Crystal, Space group, Case, Method, Remark, Result
NaGa4, "I4/mmm, No. 139", (001) in-plane biaxial strain of -1.2%, PBE, -, min. optical phonon freq. at Γ (imag. as negative) 64.89 cm⁻¹
HfTi3Si2Ge2, "Pm, No. 6", -, PBE, -, formation energy from the elements -0.66 eV atom⁻¹
Si3H, "P-3m1, No. 164", (0001) in-plane biaxial strain of +1%, rev-vdW-DF2, -, ε⊥ (normal to the (0001) plane) -0.592 %
ZrHf2TiSi4, "Pmm2, No. 25", lattice parameters set to ZrNb2TiSi4 values, PBEsol, "doubtful: the k-mesh, or the interpolation on it, may be too coarse", electronic DOS in a window of about ±0.2 eV centered on the Fermi energy 0.436 states/eV per atom
B1 silver fluoride, -, "uniaxial [001] strain of +2.4%, laterally clamped", PBEsol, doubtful, electronic DOS in a window of about ±0.2 eV centered on the Fermi energy 0.223 states/eV per atom
zirconium diarsenide, "Pnma, No. 62", -, PBE, -, electronic DOS in a window of about ±0.4 eV centered on the Fermi energy 0.190 states/eV per atom
Sr2TiNbO6, P4/mmm, -, PBEsol, without LO-TO splitting, top zone-centre optical mode 674 cm⁻¹
NbWO4, Cmmm, at 4 GPa, PBEsol, -, electronic DOS in a window of about ±0.2 eV centered on the Fermi energy 0.478 states/eV per atom
In3AlP3Sb, "Amm2, No. 38", -, PBE, -, transverse elastic wave velocity in the polycrystal 2.591 km s⁻¹; θD from elastic constants 285.4 K
Fe2Au3, "I4/mmm, No. 139", -, MACE-MPA-0 (machine-learned potential), without LO-TO splitting, top zone-centre optical mode 194 cm⁻¹
Ga3AlN2As2, "P3m1, No. 156", lattice parameters set to Ga3AlN2P2 values, PBEsol, -, electronic DOS in a window of about ±0.2 eV centered on the Fermi energy 0.116 states/eV per atom
Zn2SnGeO6, "R3, No. 146", (0001) in-plane biaxial strain of -0.8%, PBEsol, -, calculated direct band gap 1.428 eV
NiCu, "P-6m2, No. 187", -, WC, -, volume 10.8 A^3/atom
ordered KI0.5Br0.5, "P4/mmm, No. 123", -, RPBE, -, CBM effective mass 0.34 mₑ
YSc2InN4, "Pmm2, No. 25", -, PET-OMAD-S (machine-learned potential), -, bulk modulus B 180 GPa
Ti3Pb, P63/mmc, +1.2% biaxial strain in the (0001) plane, SevenNet-0 (machine-learned potential), -, strain energy Es 2.023 meV per atom; direction-averaged in-plane stress σip (positive for tension) 1.393 GPa
Sr2FeVO6, "P4/mmm, No. 123", -, PBE+U, -, magnetic moment per atom 0.50 Bohr magnetons per atom
NaAlZr2O6, "P4/mmm, No. 123", -, PBE, doubtful, electronic DOS in a window of about ±0.2 eV centered on the Fermi energy 0.074 states/eV per atom
Ge8S2Se5Te, "Pm, No. 6", -, r2SCAN, doubtful: it includes the strain energy of another functional's geometry, formation energy from the elements -0.17 eV atom⁻¹
Zr2NbO6, "P-3m1, No. 164", (0001) in-plane biaxial strain of +1%, PET-OMAD-S (machine-learned potential), -, strain energy Es 1.752 meV per atom; direction-averaged in-plane stress σip (positive for tension) 2.668 GPa
Al3P2As, P3m1, -0.5% uniaxial strain along [0001], PBE, -, length of lattice vector a 3.941 Å; c 19.32 Å; density 2.784 g/cm^3; mean nearest-neighbour (NN) spacing 2.402 Å; minimum first-shell coordination distance d_min of P 2.387 Å; longest P–X distance (X = first-shell neighbor) 2.402 Å
thortveitite-type zinc pyrovanadate, -, lattice parameters set to Zn2As2O7 values, LAK, -, calculated band-gap energy 2.60 eV
LiCoAl2, Fm-3m, -, MACE-MPA-0 (machine-learned potential), -, volume 12.4 A^3/atom
Cd2SnSe2Te, "Imm2, No. 44", -, PBEsol, -, formation energy from the elements -0.39 eV atom⁻¹